First-principles data

When Tiᵢ in 4H-silicon carbide (4H polytype, charge +2, spin 1, about C3v symmetry, nucleus: C with 4 Si at 1.87 to 2.05 Å and 1 Ti at 2.09 Å, 2.09 Å from the atom with the most spin, mean of 3 alike) is calculated with r2SCAN on HSE06 geometries (remark: in a test radical the isotropic part was over 25% off the all-electron value), the ¹³C isotropic hyperfine parameter a_iso is 0.69 MHz and the anisotropic ¹³C HFC A_aniso (A∥ = A_iso + 2A_aniso) is -1.52 MHz.